{"compound": "ferroelectric o-phase (Pca21) Hf0.5Zr0.5O2 (001) layer between two grounded Ti-terminated TiN (111) contacts", "system": "8 cation planes thick, ordered alloy, rock-salt TiN strained to fit the film, abrupt single-domain model, polarization counted from cubic fluorite, with Nb in place of the metal of the electrode's first plane at its top interface", "method": "r2SCAN+rVV10", "remark": "not checked against measurements; such voltages were far off in lab checks, mostly with the wrong sign", "built-in voltage (top electron barrier minus bottom, at zero displacement field) [V]": 0.69}